YSc₄Cu₅ intermetallic in P4/mmm, #123
functional: r2SCAN
per-atom electron population of the occupied Y(4d) states: 2.3
centre of gravity of the occupied Y 4d states with respect to the Fermi energy: -2.02 eV
per-atom electron population of the occupied Sc(3d) states: 1.9
centre of gravity of the occupied Sc 3d states with respect to the Fermi energy: -1.90 eV
per-atom electron population of the occupied Cu(3d) states: 9.7
centre of gravity of the occupied Cu 3d states with respect to the Fermi energy: -3.34 eV

TlAgNpS₃ (thallium silver neptunium sulfide) in Cmcm, #63
functional: r2SCAN
per-atom electron population of the occupied Tl(6s) states: 1.9
DOS-weighted average of E − E_VBM over occupied Tl 6s states: -4.39 eV
per-atom electron population of the occupied Tl(6p) states: 0.9
per-atom electron population of the occupied Ag(4d) states: 9.7
DOS-weighted average of E − E_VBM over occupied Ag 4d states: -3.88 eV
per-atom electron population of the occupied Np(6d) states: 2.3

Sc₂CuSi (scandium copper silicide) in P2₁/m, #11
functional: r2SCAN
per-atom electron population of the occupied Sc(3d) states: 1.9
centre of gravity of the occupied Sc 3d states with respect to the Fermi energy: -1.80 eV
per-atom electron population of the occupied Cu(3d) states: 9.7
centre of gravity of the occupied Cu 3d states with respect to the Fermi energy: -3.60 eV
per-atom electron population of the occupied Si(3p) states: 3.6
centre of gravity of the occupied Si 3p states with respect to the Fermi energy: -2.71 eV

Fe₃Co₄Rh intermetallic in P4/mmm, #123
functional: r2SCAN
per-atom electron population of the occupied Fe(3d) states: 6.6
centre of gravity of the occupied Fe 3d states with respect to the Fermi energy: -3.37 eV
per-atom electron population of the occupied Co(3d) states: 7.7
centre of gravity of the occupied Co 3d states with respect to the Fermi energy: -2.94 eV
per-atom electron population of the occupied Rh(4d) states: 8.4
centre of gravity of the occupied Rh 4d states with respect to the Fermi energy: -3.42 eV

BaNiAl₆ intermetallic in P4/mmm, #123
functional: r2SCAN
per-atom electron population of the occupied Ba(5p) states: 5.9
centre of gravity of the occupied Ba 5p states with respect to the Fermi energy: -13.19 eV
per-atom electron population of the occupied Ni(3d) states: 8.9
centre of gravity of the occupied Ni 3d states with respect to the Fermi energy: -2.06 eV
per-atom electron population of the occupied Al(3p) states: 2.3
centre of gravity of the occupied Al 3p states with respect to the Fermi energy: -2.96 eV

InCrF₃ (indium chromium fluoride) in C2/m, #12
functional: r2SCAN+U+rVV10
per-atom electron population of the occupied F(2p) states: 5.6
DOS-weighted average of E − E_VBM over occupied F 2p states: -6.00 eV

Y4RhSb in P21/m
functional: r2SCAN
per-atom electron population of the occupied Y(4d) states: 2.0
centre of gravity of the occupied Y 4d states with respect to the Fermi energy: -1.70 eV
per-atom electron population of the occupied Rh(4d) states: 8.4
centre of gravity of the occupied Rh 4d states with respect to the Fermi energy: -2.65 eV
per-atom electron population of the occupied Sb(5s) states: 1.5
centre of gravity of the occupied Sb 5s states with respect to the Fermi energy: -9.75 eV

Mg3Nb2O8 in C2/m
functional: r2SCAN
per-atom electron population of the occupied Nb(4d) states: 2.6
DOS-weighted average of E − E_VBM over occupied Nb 4d states: -3.25 eV
per-atom electron population of the occupied O(2p) states: 5.1
DOS-weighted average of E − E_VBM over occupied O 2p states: -2.08 eV